- (10-10) Ca3NiAl3Si2 surface (space group P-62m), 11.8 Å film: r2SCAN mean nearest-neighbour distance 2.706 Å, film thickness measured between the outermost atomic centers 11.03 Å, minimum interatomic distance 2.621 Å
- (010) YGe2NbO6 surface (space group Amm2), 9.3 Å film: HSE06 mean nearest-neighbour distance 1.891 Å, film thickness measured between the outermost atomic centers 8.817 Å, minimum interatomic distance 1.714 Å
- CoFe, (110) film, about 8 Å thick, with Ru for the outermost Fe: PBEsol mean nearest-neighbour distance 2.389 Å, thickness between the outermost atoms 6.269 Å, distance from a substituted site to the nearest host atom in the film 2.437 Å
- (110) Hf5Zn3 surface (space group P4/mmm), 4.5 Å film: r2SCAN mean nearest-neighbour distance 2.792 Å, film thickness measured between the outermost atomic centers 2.962 Å, minimum interatomic distance 2.760 Å
- (100) YRuZn2 surface (space group I4/mmm), 4.0 Å film: r2SCAN mean nearest-neighbour distance 2.645 Å, film thickness measured between the outermost atomic centers 3.339 Å, minimum interatomic distance 2.627 Å
- YbSn3 (space group Pm-3m), (111) surface, 8.0 Å film: r2SCAN mean nearest-neighbour distance 3.183 Å, film thickness measured between the outermost atomic centers 5.409 Å, minimum interatomic distance 3.118 Å
- (11-20) GaAl2As3 surface (space group P3m1), 8.0 Å film: r2SCAN mean nearest-neighbour distance 2.431 Å, film thickness measured between the outermost atomic centers 6.498 Å, minimum interatomic distance 2.418 Å
- (100) Ta2Nb surface (space group I4/mmm), 8.2 Å film: r2SCAN mean nearest-neighbour distance 2.755 Å, film thickness measured between the outermost atomic centers 6.323 Å, minimum interatomic distance 2.707 Å
- (110) Ta2NbRu surface (space group Fm-3m), 6.8 Å film: r2SCAN mean nearest-neighbour distance 2.709 Å, film thickness measured between the outermost atomic centers 4.742 Å, minimum interatomic distance 2.650 Å
- (110) HfTa4C5 surface (space group I4/mmm), 8.9 Å film: r2SCAN mean nearest-neighbour distance 2.148 Å, film thickness measured between the outermost atomic centers 6.872 Å, minimum interatomic distance 2.036 Å
- (100) CoNi3 surface (space group Imm2), 3.7 Å film: PBEsol mean nearest-neighbour distance 2.301 Å, film thickness measured between the outermost atomic centers 2.285 Å, minimum interatomic distance 2.194 Å
- (100) SrMnNiGe2 surface (space group I-4m2), 4.1 Å film: PBEsol mean nearest-neighbour distance 2.520 Å, film thickness measured between the outermost atomic centers 2.945 Å, minimum interatomic distance 2.359 Å
- (001) Ta2AlO6 surface (space group P4_2/mnm), 13.4 Å film: r2SCAN mean nearest-neighbour distance 1.884 Å, film thickness measured between the outermost atomic centers 12.30 Å, minimum interatomic distance 1.795 Å
- Mg4AlSn (space group P4/mmm), (101) surface, 7.7 Å film: r2SCAN mean nearest-neighbour distance 2.842 Å, film thickness measured between the outermost atomic centers 4.978 Å, minimum interatomic distance 2.771 Å
- (100) Sr2PbGe2 surface (space group Cmmm), 6.0 Å film: r2SCAN mean nearest-neighbour distance 2.942 Å, film thickness measured between the outermost atomic centers 4.372 Å, minimum interatomic distance 2.489 Å
- CaPSe3 (space group P21/c), (110) surface, 9.0 Å film: PBEsol mean nearest-neighbour distance 2.353 Å, film thickness measured between the outermost atomic centers 9.335 Å, minimum interatomic distance 2.144 Å
- (010) Ca3Pd2Au surface (space group Cmmm), 7.4 Å film: r2SCAN mean nearest-neighbour distance 2.981 Å, film thickness measured between the outermost atomic centers 5.181 Å, minimum interatomic distance 2.879 Å
- (001) rock-salt UAs surface, 17.1 Å film: PBEsol mean nearest-neighbour distance 2.811 Å, film thickness measured between the outermost atomic centers 14.57 Å, minimum interatomic distance 2.752 Å
- RuCu, (11-20) film, about 8 Å thick, with Mn for the outermost Ru: PBEsol mean nearest-neighbour distance 2.511 Å, thickness between the outermost atoms 6.430 Å, distance from a substituted site to the nearest host atom in the film 2.583 Å
- (100) YWN3 surface (space group Ama2), 7.5 Å film: HSE06 mean nearest-neighbour distance 1.901 Å, film thickness measured between the outermost atomic centers 5.899 Å, minimum interatomic distance 1.740 Å
- HfTi2Se, (110) film, about 10 Å thick (on the ordered crystal's own axes), with Mo for the outermost Ti: PBEsol mean nearest-neighbour distance 2.540 Å, thickness between the outermost atoms 8.788 Å, distance from a substituted site to the nearest host atom in the film 2.413 Å
- LaRhNiAl2 (space group P4/nmm), (100) surface, 8.5 Å film: r2SCAN mean nearest-neighbour distance 2.541 Å, film thickness measured between the outermost atomic centers 6.774 Å, minimum interatomic distance 2.354 Å
- (100) NbPt2Pd6 surface (space group C2/m), 11.1 Å film: r2SCAN mean nearest-neighbour distance 2.697 Å, film thickness measured between the outermost atomic centers 10.24 Å, minimum interatomic distance 2.636 Å
- (001) AgCu4 surface (space group C2/m), 8.2 Å film: r2SCAN mean nearest-neighbour distance 2.488 Å, film thickness measured between the outermost atomic centers 7.145 Å, minimum interatomic distance 2.439 Å
- (10-10) NaGeSb surface (space group P6_3mc), 3.5 Å film: PBEsol mean nearest-neighbour distance 2.728 Å, film thickness measured between the outermost atomic centers 3.710 Å, minimum interatomic distance 2.601 Å
- (110) BaCaAu2 surface (space group Fm-3m), 10.7 Å film: r2SCAN mean nearest-neighbour distance 3.076 Å, film thickness measured between the outermost atomic centers 9.574 Å, minimum interatomic distance 3.004 Å
- TaCoCuAl (space group P4mm), (110) surface, 9.9 Å film: r2SCAN mean nearest-neighbour distance 2.453 Å, film thickness measured between the outermost atomic centers 8.296 Å, minimum interatomic distance 2.349 Å
- CoGa2Al6 (space group Immm), (100) surface, 8.2 Å film: r2SCAN mean nearest-neighbour distance 2.424 Å, film thickness measured between the outermost atomic centers 6.673 Å, minimum interatomic distance 2.329 Å
- (100) Fr2MgF4 surface (space group I4/mmm), 6.3 Å film: HSE06 mean nearest-neighbour distance 2.293 Å, film thickness measured between the outermost atomic centers 4.325 Å, minimum interatomic distance 1.931 Å
- (11-20) PtSbSe surface (space group P3m1), 3.9 Å film: r2SCAN mean nearest-neighbour distance 2.517 Å, film thickness measured between the outermost atomic centers 2.252 Å, minimum interatomic distance 2.489 Å
- Ga2TeSe (space group C2/m), sheet, 1 layer: r2SCAN+D3(BJ) mean nearest-neighbour distance 2.490 Å, thickness between the outermost atoms 5.048 Å, a 3.924 Å, cell length b 6.759 Å
- (010) NbSn surface (space group Cmcm), 10.2 Å film: r2SCAN mean nearest-neighbour distance 2.843 Å, film thickness measured between the outermost atomic centers 9.311 Å, minimum interatomic distance 2.809 Å